Calculated properties

## one F atom replacing one O atom in a-InGaZnO4, at the oxygen site whose three bonds to indium measured 2.05, 2.06 and 2.12 Å before defect formation
DD-PBE0 results
remark: a learned potential made the glass; not checked against measurements; one site in one model
ΔE for filling V_O with ½F2 (q = 0 → +1, E_F = E_CBM, negative if favorable): -3.68 eV
ΔE for filling V_O with ½F2 (q = +2 → +1, E_F = E_CBM, negative if favorable): -4.31 eV

## amorphous SiO2 film surface with an areal OH density of 4.1/nm², reaction [CHO2]* + Hf(NMe2)4 → NMe2* + [CHO2]Hf(NMe2)3 (Hf(NMe2)4 = tetrakis(dimethylamido)hafnium) at a full inhibitor layer of HCOOH (bound by HCOOH + OH* → CHO2* + H2O; 4.1 per nm²), less one molecule per cell,, 1.45 nm² periodic slab model
r2SCAN+rVV10 results
remark: one patch of a glass that a learned potential made; the slab has a lower form
Bader charge on the reacting Si atom in the transition state: 3.32 e
Bader charge on the reacting O atom in the transition state: -1.42 e
Bader charge on the reacting Hf atom in the transition state: 2.49 e
Bader charge on the reacting N atom in the transition state: -1.22 e

## anatase TiO2 with 1 Be for Ti and 2 F for O in 16 formula units, lowest arrangement found, stress-free, space group P1, the ideal anatase cell's axes a ≤ b, single domain at 0 K and fixed strain
r2SCAN+rVV10 with PBEsol's Born charges and ε∞ results
remark: this method missed its lab check; the cell is polar, so this may be a frozen ferroelectric's response
average total (electronic + ionic) dielectric constant: 43.2
zero-frequency relative permittivity along a: 49.6
b-axis static k value: 55.4
static k value in the c direction: 24.5

## Mo((CH3)3CN)(N(CH3)2) adsorbed on Si-terminated Mo3Si(110)
rev-vdW-DF2 results
remark: this method missed its lab check
E_form using solid Mo and CH4, NH3 and H2 gases as references: 3.22 eV

## reaction RhO(Cp)* → Rh(Cp)* + O* on Rh(111)
optB88-vdW//rev-vdW-DF2 results
remark: this method puts whole depositions too far uphill
energy of reaction with all species adsorbed separately: -0.27 eV

## bare W(110) surface, surface W atom (bonded to 10 W, and to F and Cl of the adsorbate; 0.1 Å above the adsorbate-free surface's top heavy atom) beside reacted ClF3 (split into Cl (on W) and 3 × F (on W)), coverage = 0.88/nm2
PBEsol ΔSCF on r2SCAN+rVV10 geometries results
remark: its lab check passed, but had no case like this; other products may be lower
BE(W 4f7/2) relative to the Fermi edge with single-line experimental calibration: 31.43 eV
ΔE_B(W 4f7/2) relative to the substrate line: 0.03 eV

## gas-phase reaction InH2(OEt) → InH3 + MeCHO
CCSD(T)//PBE0-D3(BJ) results
remark: not checked against measurements
298 K reaction enthalpy: 101.7 kJ mol⁻¹

## In2O3 (Ia-3) doped with hydrogen to 9.5×10²⁰ cm⁻³ (2.08% of the oxygen sites), periodic charge-neutral doping, pristine r2SCAN lattice constants, SOC not included
HSE06 on r2SCAN geometries results
remark: not checked against measurements
impurity scattering potential for electrons (rms matrix element times cell volume) at q = 0.62 Å⁻¹ and 1.21 eV from the conduction band edge: 180 eV Å³

## SiO2-on-silicon system with (001) substrate orientation, O atom (bonded to 2 Si at 1.63 Å with an angle of 130°; 3.1 Å from the defect's centre; 2.9 Å into the amorphous SiO2 from the interface) at a Si dangling bond (backed by three Si, a model of the Pb1 centre) with added NH2 (charge 0; 0.6 Å into the amorphous SiO2 from the interface) in a stack
r2SCAN ΔSCF on HSE06 geometries results
remark: atoms' shifts narrowly missed their lab check; one small model of the interface
O 1s BE shift vs. the same atom without the defect: 0.10 eV

## gaseous NiCpI
ωB97M-V//ωB97X-D3(BJ) results
ground-state multiplicity: 3

## the reaction CCHCHCHC(C)CHC* + O* → CCHC(C)CHCHCC* + OH* on Ru(0001)
optB88-vdW//rev-vdW-DF2 results
remark: the same calculation in rev-vdW-DF2 missed its lab check
E_act vs. separately adsorbed reactants: 2.02 eV

## amorphous HfO2 film surface with an areal OH density of 6.7/nm², acetylacetone (enol) adsorbed, 1.19 nm² periodic slab model
ωB97M-V//r2SCAN+rVV10 results
remark: not checked against measurements; one patch of a glass that a learned potential made
molecular ΔE_ads (negative for binding): -1.52 eV

## SiF2I(ads) → SiF2(ads) + I(ads) on NiSi(010) (Ni/Si termination, b < a < c)
rev-vdW-DF2 results
Si-I bond length in the transition state (breaking bond): 2.77 Å
imaginary frequency of the transition state (magnitude, rigid slab): 95 cm-1
net Bader charge on the adsorbate in the activated complex: -0.43 e
change in forward activation energy on including zero-point energy: -0.02 eV

## the gas-phase ligand exchange SiHCl3 + Al(C2H5)3 → SiHCl2CH2CH3 + Al(C2H5)2Cl
ωB97M-V//ωB97X-D3(BJ) results
remark: not checked against measurements
ΔH_r(T = 298 K): -104.2 kJ mol⁻¹
ΔG_rxn (100 °C, 1 bar): -106.3 kJ mol⁻¹
ΔG_rxn (200 °C, 1 bar): -107.0 kJ mol⁻¹
ΔG_rxn (300 °C, 1 bar): -107.7 kJ mol⁻¹
ΔG_rxn (400 °C, 1 bar): -108.4 kJ mol⁻¹

## TiN(111), with a full layer of O in the places of the next N, after adsorbing 9.7 Cl per nm², reaction 1/2 Cl2(g) → Cl(surface), in-plane supercell area: 0.93 nm2
RPBE//r2SCAN+rVV10 results
remark: not checked against measurements; a rebuilt layer, which a real surface needn't reach
mean differential reaction energy over the range from zero to this coverage: -1.13 eV
avg. reaction energy, initial coverage 6.5 nm⁻², final coverage as stated: -0.61 eV

## gas-phase reaction InMe2Et → InMe2 + Et
r2SCAN-D4//PBE0-D3(BJ) results
remark: not checked against measurements
BDE_298: 213.4 kJ mol⁻¹